zinc-doped SiGe (F-43m) with a dopant concentration of 3.7×10²⁰ atoms/cm³ (1.56% of the germanium replaced), neutral dopants arranged periodically in an ordered alloy, fixed undoped r2SCAN cell, without spin-orbit interaction | TASK on r2SCAN geometries (remark: not checked against measurements) | free-hole density normalized to the dopant density (p/N<sub>dop</sub>) 2
2H-MoTe2 (P63/mmc) with As on 1.56% of the Te sites (4.1×10²⁰ cm⁻³), bulk layered crystal, periodic array of neutral dopants, at the undoped r2SCAN+rVV10 lattice, no spin-orbit coupling | TASK on r2SCAN+rVV10 geometries (remark: not checked against measurements) | free-hole density normalized to the dopant density (p/N<sub>dop</sub>) 1